Computed values

We ran rev-vdW-DF2 on Mo3Se4Te2 (P-3m1, No. 164) and found that its density is 7.192 g/cm³, its mean distance to the nearest neighbour is 2.618 Å, its lattice constant a is 3.378 Å, its lattice constant c is 20.07 Å and its mean distance from the Mo site to its 6 nearest neighbours is 2.618 Å.